compound	system	theory	remark	result
isolated neutral Ne–Na diatomic system	lowest electronic state found, interaction energy divided by the bare nuclear Coulomb repulsion	scalar-relativistic r2SCAN	not checked against measurements	screening function (0.35 Å apart) 0.174; screening function (0.4 Å apart) 0.140; screening function (0.45 Å apart) 0.114; screening function (0.5 Å apart) 0.0934; screening function (0.6 Å apart) 0.0664; screening function (0.7 Å apart) 0.0514
isolated neutral C–S diatomic system	lowest electronic state found, interaction energy divided by the bare nuclear Coulomb repulsion	scalar-relativistic r2SCAN	not checked against measurements; the basis may hold a barely bound electron too tightly	screening function (0.15 Å apart) 0.414
isolated neutral Sr–Lu diatomic system	lowest electronic state found, interaction energy divided by the bare nuclear Coulomb repulsion	scalar-relativistic r2SCAN	not checked against measurements	screening function (0.35 Å apart) 0.0826; screening function (0.4 Å apart) 0.0645; screening function (0.45 Å apart) 0.0512; screening function (0.5 Å apart) 0.0407; screening function (0.6 Å apart) 0.0255; screening function (0.7 Å apart) 0.0167
isolated neutral Kr–Re diatomic system	lowest electronic state found, interaction energy divided by the bare nuclear Coulomb repulsion	scalar-relativistic r2SCAN	not checked against measurements	screening function (0.35 Å apart) 0.0827; screening function (0.4 Å apart) 0.0648; screening function (0.45 Å apart) 0.0515; screening function (0.5 Å apart) 0.0409; screening function (0.6 Å apart) 0.0257; screening function (0.7 Å apart) 0.0170